Formula, Case, Theory, Remark, Intensity-weighted centroid of the harmonic frequencies [1/cm]
H-terminated Si(110) (apart from the reaction site), "band of the antisymmetric Si-H stretch of SiH3 bonded to Ge (2 modes per cell) at the reacting site after the step Si2H6(g) → SiH3* + SiH3* (at two bonded surface atoms (bare Ge and bare Ge)), cell covering 1.3 square nanometres", PBEsol, the product may have lower forms, 2139